{"formula": "Al(CH3CH(CH2)CH3)2I adsorbed on Al-terminated θ-CuAl2(001)", "xc": "rev-vdW-DF2", "nearest-neighbour distance from adsorbate Al to surface Al [Å]": 2.82, "smallest bond length between I of the adsorbate and Al of the surface [Å]": 2.80, "longest Al–C bond in the adsorbed species [Å]": 2.02, "carbon–carbon bond length in the adsorbate [Å]": 1.53, "adsorbate Al–I bond length [Å]": 2.75}
{"formula": "Al(Me-amd)Cl2 adsorbed on Al/Sc-terminated Al3Sc(111)", "case": "Me-amd: N,N'-dimethylacetamidinate", "xc": "rev-vdW-DF2", "remark": "a pose with a barely broken bond is lower; some starts fell apart, so it may be short-lived", "nearest-neighbour distance from adsorbate Al to surface Al [Å]": 2.55, "smallest bond length between Al of the adsorbate and Sc of the surface [Å]": 3.38, "smallest bond length between N of the adsorbate and Sc of the surface [Å]": 2.21, "smallest bond length between Cl of the adsorbate and Sc of the surface [Å]": 2.63, "adsorbate Al–N bond length [Å]": 1.91, "longest C–N bond in the adsorbed species [Å]": 1.48}